According to r²SCAN, Si_Hf defect near the interface between amorphous HfO2 and the amorphous In3GaZn2O8 beneath it (a-HfO2 side, 2.5 Å from interface 1, site with 8 O nearest neighbors) (remark: one site in one model; the glass itself may hold the carrier; involves a charge at which the stack's own anions bond to each other; not converged with the cell's size; the same calculation in HSE06 missed its lab check) has a transition level above valence band of amorphous In3GaZn2O8 (+2/0) of 0.12 eV.